Calculated properties

Compound & Space group & Case & Method & Remark & Result \\
\hline
6-layer stack of BN in Ab Ca Ab Bc Ca Ab stacking & - & site order: bottom to top, uppercase = anion & HSE06 on r²SCAN+rVV10 geometries & not checked against measurements & vacuum-aligned VBM (upper-side vacuum as zero, at 0.95 of the Γ-to-K path) -6.201 eV; VBM weight on layer 1 from the bottom 16 %; VBM weight on layer 2 from the bottom 76 %; VBM weight on layer 3 from the bottom 8 %; VBM weight on layer 4 from the bottom 0.00 %; VBM weight on layer 5 from the bottom 0.00 % \\
interstitial C near the nitrided SiO2/4H-SiC(11-20) interface & - & 0.9 Å deep in the 4H-SiC at interface 2, +2 charge state bonded to 1 C + 2 Si, -2 charge state bonded to 4 Si & HSE06 & one site in one model; the defect moves or rebonds away from this site & spin-only total magnetic moment of the supercell, charge state -2 0.00 μB; minimum bond length at the C atom (C–Si bond), charge state -2 1.846 Å; IAO charge on the carbon atom (q = -2) -1.07 e \\
amorphous oxide with a metal composition of In:Ga:Zn = 3:2:1 & - & O atom (bonded to 1 In, 1 Ga and 2 Zn; to 1 In, 1 Ga and 1 Zn without the defect; 3.03 Å from the defect) at interstitial H (charge +1; as a hydroxyl; nearest metals Zn at 2.3 Å, Ga at 2.4 Å, In at 2.6 Å, Ga at 3.0 Å and In at 3.0 Å) & HSE06 on r²SCAN geometries & such values missed their lab check; a learned potential made the glass; the sign means little, as η is near 1 & ¹⁷O quadrupole coupling C_Q (eQV_zz/h) -2.71 MHz \\
AlIr & Pm-3m, no. 221 & Mo diffusion via vacancies, substituting for Ir, as a complex with a vacant Ir site & RPBE on r²SCAN geometries & not checked against measurements; a structure wasn't relaxed in its final electronic state; an upper bound; activation energies built on it missed their lab check & migration barrier in all three dimensions 4.43 eV; maximum saddle-point energy of the dopant-moving jumps, with the lowest dopant–vacancy pair as zero 4.26 eV \\